Simulation summary

substrate-free HfO2 film with a thickness of 6 cation layers, cut parallel to the (100) plane of the polar Pca21 crystal, polar axis c, 1×2 cell, bare, 1 Zr for Hf per 51 Å² cell, dopants in the middle layers / one-shot HSE06 on r2SCAN+rVV10 orbitals and geometries (remark: not checked against measurements) / solution energy (taking up monoclinic ZrO2 and giving off monoclinic HfO2): -0.023 eV per Zr